Simulation summary

| Compound | System | Method | Remark | Result |
|---|---|---|---|---|
| aqueous Si(OSiH₃)₂(OH)-OSiH₃ + NH₃ reaction (Si–O cleavage, SiO₂ cluster model) | associative pathway, 3 additional explicit waters, etchant concentration 1 mol/L | r²SCAN-D4/SMD//B3LYP-D4 | this method missed its lab check | G(INT3, adduct) − G(separated reactants) at 25 °C 92.6 kJ mol⁻¹; free energy ΔG of the fourth reaction intermediate referenced to infinitely separated reactants (adduct, 25 °C) 92.7 kJ mol⁻¹; relative Gibbs energy of TS4 (Si-O bond breaking, 25 °C, separated reactants set to zero) 93.3 kJ mol⁻¹; ΔG(separated reactants → product complex) at 25 °C 50.5 kJ mol⁻¹ |
| gas-phase dissociation YMeCl2⁺ → YCl2 + CH3⁺ | - | ωB97M-V//ωB97X-D3(BJ) | not checked against measurements | 0 K dissociation energy 4.07 eV |